Calculated properties

Task: estimate the DFT (LDA) result for a two-dimensional crystal of WSeTe.
Answer: VBM depth below vacuum 5.08 eV

Q: What does SevenNet-0 (machine-learned potential) give for CsTlF3 (space group Pm-3m)?
A: The aggregate compressional wave velocity V_P is 3.171 km/s, the aggregate shear-wave velocity V_S is 1.630 km/s and the elastic Debye temperature θ_D is 193.7 K.